DFT results

- Y2O2Te [P63/mmc]: DFT (r2SCAN) calculated minimum vertical band gap in the presence of SOC 0.85 eV
- SrMgRhGe2 [I-4m2]: DFT (r2SCAN) mean Bader atomic volume of strontium 18.5 Å3, mean Bader atomic volume of magnesium 6.0 Å3, mean Bader atomic volume of rhodium 24.8 Å3, mean Bader atomic volume of germanium 26.2 Å3
- Rb3K4AgF8 [C2/m]: DFT (r2SCAN) average net Bader charge per Rb atom 0.88 e, average net Bader charge per K atom 0.87 e, average net Bader charge per Ag atom 0.73 e, average net Bader charge per F atom -0.86 e
- RbMnTiS3 [P-1]: DFT (r2SCAN) electron band mass 1.40 mₑ
- Ba5AlMo2O11 [Pnma]: hybrid DFT (HSE06) max. abs. magnetic moment per Mo atom (within atomic spheres) 0.87 μ_B
- Au4Zn2Sn3 [C2/m]: DFT (r2SCAN) intraband plasma frequency 5.75 eV, square root of the mean-square Fermi velocity 8.81 ×10⁵ m/s, λ × ρ_0 13.8 ×10⁻¹⁶ Ω m², minimum plasma frequency 4.64 eV, largest intraband plasma frequency 6.49 eV, resistivity scaling figure of merit ρλ for the best axis 11.1 ×10⁻¹⁶ Ω m²
- Na4U3S8 [R-3m]: hybrid DFT (HSE06) calculated band gap E_g 2.3 eV
- HfZrNi [Fmmm]: DFT (r2SCAN) intraband plasma frequency 2.51 eV, square root of the mean-square Fermi velocity 2.46 ×10⁵ m/s, λ × ρ_0 20.8 ×10⁻¹⁶ Ω m², minimum plasma frequency 2.46 eV, largest intraband plasma frequency 2.53 eV, resistivity scaling figure of merit ρλ for the best axis 20.1 ×10⁻¹⁶ Ω m²
- K2Mn(SO4)2·2H2O [P-1]: r²SCAN+U mean Bader atomic volume of potassium 19.2 Å3, mean Bader atomic volume of manganese 10.2 Å3, mean Bader atomic volume of hydrogen 1.7 Å3, mean Bader atomic volume of sulfur 3.6 Å3, mean Bader atomic volume of oxygen 16.3 Å3
- Fe4Te3Se [C2]: r²SCAN+rVV10 highest spin moment in any atom-centred sphere 3.05 μ_B
- Cu2Au5Si [Cmcm]: DFT (r2SCAN) Cu 3d orbital occupancy per atom 9.8, occupied Cu 3d band centre relative to E_F -3.14 eV, Au 5d orbital occupancy per atom 9.7, occupied Au 5d band centre relative to E_F -4.76 eV, Si 3p orbital occupancy per atom 3.3, occupied Si 3p band centre relative to E_F -4.71 eV
- Pd15PtZn4 [P4/mmm]: DFT (r2SCAN) intraband plasma frequency 4.52 eV, square root of the mean-square Fermi velocity 3.05 ×10⁵ m/s, λ × ρ_0 8.90 ×10⁻¹⁶ Ω m², minimum plasma frequency 4.04 eV, largest intraband plasma frequency 4.74 eV, resistivity scaling figure of merit ρλ for the best axis 8.38 ×10⁻¹⁶ Ω m²
- MnVO3 [Cmcm]: r²SCAN+U magnitude of C_Q(V) 9.72 MHz, highest V NQR frequency 2.08 MHz
- VPd6Te [P4/mmm]: DFT (r2SCAN) formation enthalpy -0.2 eV atom⁻¹
- CuMg30VO32 [Pmmm]: r²SCAN+U separation of the two highest valence bands in the VBM spin channel 0.22 eV, magnitude of the VBM offset between spin channels 0.02 eV
- Sr2RuGa6 [P-3m1]: DFT (r2SCAN) real part of the dielectric constant at a wavelength of 633 nm -11, imaginary part of the relative permittivity at 633 nm 20